DFT results

Q: What does r2SCAN+U give for NiAlF5 (Immm)?
A: The effective hole mass along the crystallographic c axis is 4.2 m_e, the hole effective mass along b is 9.0 m_e and the hole mass along the a-axis is 26 m_e.

Q: What does r2SCAN+rVV10 give for ordered NaGa0.5Al0.5Te2 (I-4, #82)?
A: The basal-plane hole effective mass is 0.87 m_e and the effective hole mass along the crystallographic c axis is 0.34 m_e.

Task: estimate the r2SCAN meta-GGA result for Ag6V2O5(AsO4)2 (C2/c, #15).
Answer: hole mass along the a-axis 8.7 m_e, hole effective mass along b 14 m_e and hole effective mass perpendicular to the ab plane 36 m_e

Q: What does r2SCAN meta-GGA give for KCdAsO4 (R-3, #148)?
A: The basal-plane hole effective mass is 8.4 m_e and the effective hole mass along the crystallographic c axis is 20 m_e.

Task: estimate the r2SCAN meta-GGA result for RbZn2In2F7 (R32, #155).
Answer: basal-plane hole effective mass 0.56 m_e and effective hole mass along the crystallographic c axis 1.9 m_e

Q: What does r2SCAN meta-GGA give for Ba2LaCu2NbO8 (I4/mcm, #140)?
A: The basal-plane hole effective mass is 0.43 m_e.

Q: What does r2SCAN meta-GGA give for ErVO4 (I41/a, #88)?
A: The basal-plane hole effective mass is 2.1 m_e and the effective hole mass along the crystallographic c axis is 11 m_e.

Task: estimate the r2SCAN+U result for CaV2(HPO4)(PO4)2 (P21/c).
Answer: hole mass along the a-axis 7.8 m_e

Q: What does r2SCAN meta-GGA give for La2IrO6 (P21/c)?
A: The hole effective mass along b is 5.1 m_e, the effective hole mass along a direction tilted 13° from the c axis is 11 m_e and the m* of holes at 13° from the normal to (100) is 18 m_e.

Task: estimate the r2SCAN+rVV10 result for Ba2PdUS6 (C2/m, #12).
Answer: m* of holes at 15° from the normal to (100) 0.80 m_e, hole effective mass along b 4.9 m_e and effective hole mass along a direction tilted 15° from the c axis 7.0 m_e

Task: estimate the r2SCAN meta-GGA result for MnGe13Si17P (Pm, #6).
Answer: hole effective mass along b 0.22 m_e, effective hole mass along a direction 11° from the a axis 0.39 m_e and hole effective mass at 11 degrees from the direction perpendicular to the ab plane 1.7 m_e

Task: estimate the r2SCAN+rVV10 result for Hg2TcCl8 (C2/m).
Answer: hole mass m_h at 2 degrees from [10−1] 6.5 m_e, hole effective mass along b 7.5 m_e and hole effective mass at 30 degrees from the direction perpendicular to the ab plane 32 m_e